## SnGa2Au4Sr (R-3m, rhombohedral)
r²SCAN results
mean atoms-in-molecules (AIM) basin volume for Sr: 19.4 Å³
mean atoms-in-molecules (AIM) basin volume for Au: 25.5 Å³
mean atoms-in-molecules (AIM) basin volume for Ga: 15.8 Å³
mean atoms-in-molecules (AIM) basin volume for Sn: 20.3 Å³

## Sn4RhNi3Ca2 (P-4m2, tetragonal)
r²SCAN results
Ni–Sn nearest-neighbor distance: 2.51 angstrom
Rh–Sn nearest-neighbor distance: 2.59 angstrom
Ca–Sn nearest-neighbor distance: 3.30 angstrom

## Ca3Ni4Si4 (I-43m)
r²SCAN results
formation energy per atom: -0.61 eV atom⁻¹

## C16H12I2MnN8 (C2/c)
r²SCAN+rVV10 results
mean atoms-in-molecules (AIM) basin volume for Mn: 12.0 Å³
mean atoms-in-molecules (AIM) basin volume for C: 9.6 Å³
mean atoms-in-molecules (AIM) basin volume for N: 14.6 Å³
mean atoms-in-molecules (AIM) basin volume for H: 6.5 Å³
mean atoms-in-molecules (AIM) basin volume for I: 54.0 Å³

## WMoPt3 (C2/m)
r²SCAN results
volume: 15.3 A^3/atom

## Magnéli phase Ti5O9
r²SCAN+U results
splitting between the top valence band and the next same-spin band: 0.08 eV

## Cu2RhY3 (P4/mmm, tetragonal)
r²SCAN results
imaginary part of the interband dielectric function at 0.5 eV: 82
imaginary part of the interband dielectric function at 0.75 eV: 36
imaginary part of the interband dielectric function at 1 eV: 25
imaginary part of the interband dielectric function at 1.25 eV: 15
imaginary part of the interband dielectric function at 1.5 eV: 10
imaginary part of the interband dielectric function at 2 eV: 8.3

## UKCs2Br6 (Fm-3m, cubic)
r²SCAN+U results
width of the fully spin-polarized energy window below the VBM: 2.63 eV
spin splitting between the conduction band edges: 0.04 eV